DFT results

* KTiVCl6 [C2/c, No. 15]: r2SCAN+U+rVV10 magnetization M 0.0 μB/atom
* SrMn(BO3)2 [R-3, No. 148]: r2SCAN+U magnetization M 0.0 μB/atom